DFT results

According to PBEsol on rescaled r2SCAN geometries, the W_Mo + O_i defect complex in Mo (molybdenum) (Im-3m) (108-site supercell, 1.94 Å apart, sharing no host neighbours, O beside 4 Mo) (remark: not checked against measurements) has a binding energy (positive for attraction) of -0.187 eV.
At the RPBE on rescaled r2SCAN geometries level, interstitial C paired with V substituting for Cu in Cu (copper) (Fm-3m) (108-site supercell) (remark: not checked against measurements) shows an Eb of the most stable configuration found (Eb > 0 for attraction) of 1.068 eV.
According to r2SCAN, the Mo-O pair (Mo on Ru's site and interstitial O) in Ru (P63/mmc) (96-site supercell) (remark: not checked against measurements) has an Eb of the most stable configuration found (Eb > 0 for attraction) of 0.496 eV.
At the r2SCAN level, the Mn-Mn pair (Mn on Rh's site) in Rh (Fm-3m) (108-site supercell, 2.71 Å apart, on lattice sites 2.69 Å apart, sharing 4 host neighbours, antiparallel moments) (remark: this method missed its lab check on indium's pairs in Cu and Ag; this functional magnetizes the host in some of these cells, perhaps spuriously) shows a binding energy (positive for attraction) of -0.022 eV.